cubic Sc2O3 [Ia-3], Br on O's site by DFT (r2SCAN) -> distance from the Br atom to its nearest neighbour, O (charge +5) 1.75 Å, displacement of the Br atom from the lattice site (charge +5) 1.81 Å, distance from the Br atom to its nearest neighbour, O (charge +2) 2.35 Å, displacement of the Br atom from the lattice site (charge +2) 0.54 Å, distance from the Br atom to its nearest neighbour, Sc (charge 0) 2.42 Å, displacement of the Br atom from the lattice site (charge 0) 0.37 Å